* aqueous HF-assisted H₂O₂ oxidation of the Ge-H bond of Ge(SiH₃)₃-H, a cluster model for SiGe, 1 mol dm⁻³ preassociated etchant, 3 further water molecules treated explicitly, oxidation in one elementary step: ωB97M-V/SMD//B3LYP-D4 (remark: this method missed its lab check; probably too high, as this functional overestimates saddles with a long O-O bond) electronic energy of the transition state relative to the separated reactants (Ge-O forms, H-O forms, Ge-H breaks, O-O breaks and H transfer) 106.4 kJ/mol
* Si(SiH₃)₃-Cl + OH⁻ (Si-Cl cleavage in water, cluster model of halogen-etched Si), no extra explicit waters, [etchant] = 1 mol/L, direct path with no adduct formed: ωB97M-V/SMD//B3LYP-D4 (remark: this method missed its lab check; no saddle was found, so a constrained structure stands in for it; with so few waters the separated reactants lie too high, so the etchant seems too reactive) electronic energy of the transition state relative to the separated reactants (Si-O forms and Si-Cl breaks) -15.4 kJ/mol